We ran r2SCAN on Ce-doped Pca21 HfO₂, 12.5% of cation sites, with (010)-layered dopants occupying adjacent cation planes in sequence (stress-free, Hf28Ce4O64 cell, single domain, axis 1 the long one and 3 along the polarization as counted from fluorite) (remark: not checked against measurements) and found that its piezoelectric constant d33 is -2.8 pm/V, its piezoelectric constant d31 is -3.8 pm/V, its piezoelectric constant d32 is -1.1 pm/V, its piezoelectric constant d15 is -2.9 pm/V, its piezoelectric constant d24 is 7.4 pm/V and its piezoelectric constant d33,f of a clamped film (along c) is -4.24 pm/V. When Sr-Ge co-doped wurtzite GaN with 16.7% Sr and 16.7% Ge on the cation sites (stress-free, one quasi-random Ga32Sr8Ge8N48 cell, single domain) is calculated with PBEsol (remark: the same calculation in r2SCAN+rVV10 missed its lab check; linear only in small strains; functionals disagree widely), the piezoelectric constant d33 is 0.2 pm/V and the piezoelectric constant d33,f of a clamped film (along c) is -0.82 pm/V. When wurtzite Al0.67Sc0.33N with Ga on 16.7% of the cation sites (stress-free, one quasi-random Al24Sc16Ga8N48 cell, single domain) is calculated with HSE06 (remark: the same calculation in r2SCAN+rVV10 missed its lab check), the piezoelectric constant d33 is 19.0 pm/V, the piezoelectric constant d31 is -6.9 pm/V, the piezoelectric constant d15 is -2.5 pm/V and the piezoelectric constant d33,f of a clamped film (along c) is 10.64 pm/V. We ran LDA on wurtzite GaN with Be on 6.25% of the cation sites and compensating vacancies on 2.08% of the N sites (stress-free, one quasi-random Ga45Be3N47 cell, single domain) (remark: the same calculation in r2SCAN+rVV10 missed its lab check) and found that its piezoelectric constant d33 is 2.9 pm/V, its piezoelectric constant d31 is -1.5 pm/V, its piezoelectric constant d15 is -3.4 pm/V and its piezoelectric constant d33,f of a clamped film (along c) is 2.12 pm/V. We ran HSE06 on HfO₂ (polar orthorhombic, No. 29) doped with Al and Ta on 6.25% and 6.25% of the cation sites respectively (stress-free, one quasi-random Hf28Al2Ta2O64 cell, single domain, axis 1 the long one and 3 along the polarization as counted from fluorite) (remark: not checked against measurements) and found that its piezoelectric constant d33 is -2.2 pm/V, its piezoelectric constant d31 is -9.5 pm/V, its piezoelectric constant d32 is -1.0 pm/V, its piezoelectric constant d15 is -8.4 pm/V, its piezoelectric constant d24 is 6.1 pm/V and its piezoelectric constant d33,f of a clamped film (along c) is -4.15 pm/V. We ran LDA on polar orthorhombic (Pca2_1) Hf₀.₅Zr₀.₅O₂, Ga on 6.25% of cation sites, Sc on 6.25% of cation sites, compensating O vacancies on 3.12% of O sites (stress-free, one quasi-random Hf14Zr14Ga2Sc2O62 cell, single domain, axis 1 the long one and 3 along the polarization as counted from fluorite) (remark: not checked against measurements; a more distorted form of the stress-free polar phase is lower) and found that its piezoelectric constant d33 is -4.2 pm/V, its piezoelectric constant d31 is -5.8 pm/V, its piezoelectric constant d32 is -3.3 pm/V, its piezoelectric constant d15 is -3.9 pm/V, its piezoelectric constant d24 is 6.5 pm/V and its piezoelectric constant d33,f of a clamped film (along c) is -6.73 pm/V. We ran r2SCAN on w-AlN with Mg at 18.8% of the metal sites and charge-balancing vacancies at 6.25% of the N sites (stress-free, one quasi-random Al39Mg9N45 cell, single domain) (remark: the same calculation in r2SCAN+rVV10 missed its lab check) and found that its piezoelectric constant d33 is 10.5 pm/V, its piezoelectric constant d31 is -3.7 pm/V, its piezoelectric constant d15 is -3.2 pm/V and its piezoelectric constant d33,f of a clamped film (along c) is 7.50 pm/V. We ran LDA on polar orthorhombic (Pca21) HfO2 with Gd on 6.25% of the cation sites, Si on 3.12% of the cation sites and compensating vacancies on 1.56% of the O sites (stress-free, one quasi-random Hf29Gd2SiO63 cell, single domain, axis 1 the long one and 3 along the polarization as counted from fluorite) (remark: not checked against measurements) and found that its piezoelectric constant d33 is -1.1 pm/V, its piezoelectric constant d31 is 1.1 pm/V, its piezoelectric constant d32 is -2.1 pm/V, its piezoelectric constant d15 is 5.1 pm/V, its piezoelectric constant d24 is 14.7 pm/V and its piezoelectric constant d33,f of a clamped film (along c) is -1.53 pm/V. When AlN (wurtzite), La content 25% of cation sites (stress-free, one quasi-random Al36La12N48 cell, single domain) is calculated with HSE06 (remark: the same calculation in r2SCAN+rVV10 missed its lab check), the piezoelectric constant d33 is 6.9 pm/V, the piezoelectric constant d31 is -3.8 pm/V, the piezoelectric constant d15 is -8.7 pm/V and the piezoelectric constant d33,f of a clamped film (along c) is 4.09 pm/V. When B-Lu co-doped wurtzite AlN with 16.7% B and 16.7% Lu on the cation sites (stress-free, one quasi-random Al32B8Lu8N48 cell, single domain) is calculated with PBEsol (remark: the same calculation in r2SCAN+rVV10 missed its lab check), the piezoelectric constant d33 is 10.2 pm/V, the piezoelectric constant d31 is -4.5 pm/V, the piezoelectric constant d15 is -2.7 pm/V and the piezoelectric constant d33,f of a clamped film (along c) is 6.05 pm/V. When polar o-Hf₀.₅Zr₀.₅O₂ with 3.12% of the cations replaced by Ca and 1.56% of the O sites left vacant as compensation (stress-free, one quasi-random Zr16Hf15CaO63 cell, single domain, axis 1 the long one and 3 along the polarization as counted from fluorite) is calculated with r2SCAN (remark: not checked against measurements), the piezoelectric constant d33 is -1.4 pm/V, the piezoelectric constant d31 is -2.9 pm/V, the piezoelectric constant d32 is -2.6 pm/V, the piezoelectric constant d15 is -3.1 pm/V, the piezoelectric constant d24 is 7.4 pm/V and the piezoelectric constant d33,f of a clamped film (along c) is -3.13 pm/V. We ran r2SCAN on GaN (wurtzite), Sc content 20.8% of cation sites (stress-free, one quasi-random Ga38Sc10N48 cell, single domain) (remark: the same calculation in r2SCAN+rVV10 missed its lab check) and found that its piezoelectric constant d33 is 6.3 pm/V, its piezoelectric constant d31 is -2.7 pm/V, its piezoelectric constant d15 is -3.2 pm/V and its piezoelectric constant d33,f of a clamped film (along c) is 4.25 pm/V. We ran HSE06 on AlN (wurtzite), Lu content 16.7% of cation sites (stress-free, one quasi-random Al40Lu8N48 cell, single domain) (remark: the same calculation in r2SCAN+rVV10 missed its lab check) and found that its piezoelectric constant d33 is 10.0 pm/V, its piezoelectric constant d31 is -4.1 pm/V, its piezoelectric constant d15 is -3.1 pm/V and its piezoelectric constant d33,f of a clamped film (along c) is 6.55 pm/V. When BeO (wurtzite), Zn content 16.7% of cation sites (stress-free, one quasi-random Be40Zn8O48 cell, single domain) is calculated with PBEsol (remark: not checked against measurements), the piezoelectric constant d33 is 1.9 pm/V, the piezoelectric constant d31 is -1.0 pm/V, the piezoelectric constant d15 is -1.5 pm/V and the piezoelectric constant d33,f of a clamped film (along c) is 1.33 pm/V.